Calculated properties

We ran hybrid DFT (HSE06) on interstitial As in B4C (Cm) (remark: the guest may have taken a host atom's site) and found that its As–B nearest-neighbour bond length for charge +3 is 1.89 Å and its As–B nearest-neighbour bond length for charge +1 is 1.87 Å.

We ran rev-vdW-DF2 on *CHNH<sub>2</sub> → *CHNH + *H over W(110) (remark: not checked against measurements) and found that its reaction energy with each species adsorbed separately is -1.15 eV.

We ran HSE06-D3(BJ)//r2SCAN+rVV10 on the reaction Cl* + H* → HCl(g) (recombinative desorption) at neighbouring atoms of two dimers in one row (Si-Cl and Si-H) on otherwise bare Si(001)-2×1 with one Ge atom in the nearest like top site that isn't bonded to the site (A = 2.36 nm² per surface cell) (remark: not checked against measurements) and found that its reaction energy with products at infinite separation is 2.52 eV.

When the Langmuir–Hinshelwood step cyclo[C(C(C)(CH<sub>2</sub>))CHCHCCHCH](a) + O(a) → cyclo[C(C(C)(CH))CHCHCCHCH](a) + OH(a) over Ru(10-11) is calculated with RPBE//rev-vdW-DF2, the activation energy relative to the separately adsorbed reactants is 1.78 eV.